Calculated properties

r2SCAN+U+rVV10 gives monoclinic NiI3 [C2/m, No. 12] a total magnetic moment per atom of 0.44 μ_B/atom.
r2SCAN+rVV10 predicts that monoclinic NaBiSn2Br8 [P2/m, No. 10] has a conduction-band effective mass along the [101] axis of 0.22 m0, an electron m* at 5° relative to [10−1] of 2.8 m0 and an electron effective mass along the b axis of 4.0 m0.
DFT (r2SCAN) predicts that monoclinic Sc8TiGa2 [C2/m, No. 12] has an electronic density of states at the Fermi level N(EF) of 0.87 per eV per atom.
DFT (r2SCAN) predicts that rhombohedral BaRhIrCu [R3m, No. 160] has a first-neighbor distance r(Rh–Ir) of 2.52 Å, a first-neighbor distance r(Ir–Cu) of 2.55 Å and a first-neighbor distance r(Ba–Cu) of 3.04 Å.